crystal  system  theory  remark  ΔE_ads for the molecularly adsorbed state (negative = stable) [eV]
TiN(111) whose next N layer is entirely O, with one O in three carrying H, and with the surface product of O-H* + WCl5 → O-WCl4* + HCl  H2 adsorbed, 0.93 nm² cell  RPBE//r2SCAN+rVV10  not checked against measurements; the precursor's own reaction is doubtful  0.32
bare Cu(111) surface  dicarbonyl(cyclopentadienyl)(ethyl)ruthenium adsorbed on a full inhibitor layer of aniline (bound by aniline → C6H6N* + ½ H2; 5.4 per nm²), 1.48 nm² cell  rev-vdW-DF2//r2SCAN+rVV10  not checked against measurements  -0.43
α-cristobalite SiO2(101) with 4.9 OCH3 per nm²  RuO4 adsorbed, 1.63 nm² cell  rev-vdW-DF2//r2SCAN+rVV10  not checked against measurements  -0.35
amorphous HfO2 film surface with an areal OH density of 6.7/nm²  tetrakis(dimethylamido)hafnium adsorbed on a full inhibitor layer of octylphosphonic acid (bound by OctPO3H2 + OH* → PC8H17O3* + H* + H2O; 5.0 per nm²), less one molecule per cell,, 1.19 nm² cell  rev-vdW-DF2//r2SCAN+rVV10  not checked against measurements; one patch of a glass that a learned potential made; the reference layer relaxed to a lower form  -0.67
bare W(110) surface  tris(acetylacetonato)ruthenium adsorbed, 1.48 nm² cell  optB88-vdW//r2SCAN+rVV10  not checked against measurements; crowded by its periodic images; the adsorbed molecule has a nearly broken bond  -6.59
bare Ru(0001) surface  tetrakis(dimethylamido)hafnium adsorbed on a full inhibitor layer of 1-octanethiol (bound by OctSH → C8H17S* + ½ H2; 5.7 per nm²), less one molecule per cell,, 1.57 nm² cell  optB88-vdW//r2SCAN+rVV10  not checked against measurements; the reference layer relaxed to a lower form  -0.84